Simulation summary

Q: What does DFT (r2SCAN) give for V4GeC2As(0001) surface [P-6m2, #187] (top layer half a plane of As, then V)?
A: The work function is 5.5 eV.